compound & symmetry & case & functional & remark & result \\
\hline
orthorhombic PtNi$_5$ & Cmmm & uniaxial strain ∥ [001]: +2%, transverse dimensions constant & MEAM (force field) & - & energy relative to the unstrained cell 3.675 meV/atom; uniaxial stress, positive in tension 4.956 GPa \\
orthorhombic Li$_3$TaO$_4$ & Pmn2$_1$ & [001] axis strained uniaxially by +1% & PBEsol & - & energy relative to the unstrained cell 0.083 meV/atom; uniaxial stress, positive in tension 0.241 GPa \\
monoclinic ordered Mg$_{0.125}$Zn$_{0.875}$O & Pm & +1.6% biaxial strain parallel to (010) & PBE & - & volume 13 Å³ per atom \\
hexagonal ordered W$_{0.5}$Mo$_{0.5}$N & P6$_3$/mmc & - & LDA & - & density of states within about 0.4 eV of the Fermi level 0.358 states/eV per atom; energy relative to the P3m1 order with 12% unlike pairs -41.83 meV/atom \\
orthorhombic AlB$_3$N$_2$As$_2$ & Pmm2 & - & rev-vdW-DF2 & - & volume 14 Å³ per atom \\
rhombohedral ordered ZnSe$_{0.4}$Te$_{0.6}$ & R3m & - & PBEsol & - & energy of formation -0.5 eV per atom \\
trigonal VSn$_2$S$_3$Se$_3$ & P3m1 & (0001)-plane biaxial strain: -3%, cell clamped out of plane & LDA & - & net moment 0.1 μB per atom \\
tetragonal Zr$_9$Co$_2$P$_4$ & P4/mbm & - & PBE & - & largest spin moment on one atom 0.010 μB \\
trigonal BaAlSiH & P3m1 & (0001)-plane biaxial strain: +1%, cell clamped out of plane & HSE06@PBE & - & theoretical band gap 1.1 eV \\
trigonal ordered Ge$_{0.2}$Si$_{0.8}$C & P3m1 & - & PET-OMAD-S (machine-learned potential) & - & energy of formation -0.1 eV per atom \\
CoIrCl$_6$ & - & 2D sheet, strained +0.75% along both in-plane axes & PBE & - & ionization potential 6.3 eV \\
Janus SnSSe & P3m1 & - & LDA & - & volume 23 Å³ per atom \\
RuAs & P63mc & - & rSCAN & - & density of states within about 0.2 eV of the Fermi level 0.567 states/eV per atom; mean Fermi velocity 5.282 10⁵ m/s \\
cubic Re$_3$SnC & Pm$\bar{3}$m & - & PBEsol & without LO-TO splitting & top optical phonon 620 cm⁻¹ \\
Lu3Ni2Si3 & Cmcm & - & PBE & - & energy of formation -0.8 eV per atom \\
monoclinic ordered Mg$_{0.25}$Hg$_{0.75}$S & Pm & - & PBEsol & - & theoretical band gap 0.2 eV \\
tetragonal NaLiHgTe$_2$ & P$\bar{4}$m2 & - & AM05 & - & lowest optical phonon at the zone centre (negative if imaginary) 29.97 cm⁻¹ \\
monoclinic InGaAlP$_3$ & Cm & [010] axis strained uniaxially by -3% & RPBE & doubtful & mean electron mass 0.35 electron masses \\
orthorhombic PbGeSSe & Pmn2$_1$ & - & RPBE & - & mean electron mass 0.16 electron masses \\
LaScTa2O8 & P2 & - & MACE-MPA-0 (machine-learned potential) & without LO-TO splitting & top optical phonon 784 cm⁻¹ \\
trigonal TaSi$_2$C$_3$ & P3m1 & (0001)-plane biaxial strain: +1%, cell clamped out of plane & LDA & - & density of states within about 0.2 eV of the Fermi level 0.401 states/eV per atom \\
trigonal ordered Sn$_{0.5}$Si$_{0.5}$C & P3m1 & - & PBEsol & - & static permittivity 12 \\
h-BN & - & under 0.5 GPa & r2SCAN+rVV10 & - & mean electron mass 0.52 electron masses \\
rhombohedral ordered In$_{1.5}$Al$_{0.5}$O$_3$ & R3 & +2.4% biaxial strain parallel to (0001) & PBE & - & strain normal to the (0001) plane -1.956 % \\
monoclinic CdMnSe$_2$ & Pm & +2% biaxial strain parallel to (100) & PET-OMat-S (machine-learned potential) & - & energy relative to the unstrained cell 5.147 meV/atom; mean in-plane stress, positive in tension 1.478 GPa \\
tetragonal TeMoO$_6$ & P4/mbm & under 5 GPa & CHGNet 0.3.0 (machine-learned potential) & - & volume 13 Å³ per atom \\
rhombohedral BiScSTe$_2$ & R3m & - & PBE+D3(BJ) & without LO-TO splitting & top optical phonon 244 cm⁻¹ \\
tetragonal Ag$_3$Na$_5$O$_4$ & I4/mmm & - & optB88-vdW & doubtful & hole mass (harmonic mean over directions) 2.017 m_e \\
orthorhombic TaVN$_2$ & Pmm2 & [100] axis strained uniaxially by -2% & revPBE & - & density of states within about 0.2 eV of the Fermi level 0.107 states/eV per atom; energy relative to the unstrained cell 10.07 meV/atom; uniaxial stress, positive in tension -16.13 GPa \\
trigonal Bi$_2$SbSe$_3$ & P3m1 & using the Bi$_2$SbTe$_3$ cell parameters & PBE+rVV10L & - & density of states within about 0.4 eV of the Fermi level 0.154 states/eV per atom \\
Ni4GeSi3 & R3 & -0.5% biaxial strain in the (11-20) plane & MACE-MPA-0 (machine-learned potential) & - & volume 12 Å³ per atom \\
monoclinic YSc$_4$InN$_6$ & C2/m & - & PBE & - & hole mass (harmonic mean over directions) 0.460 m_e \\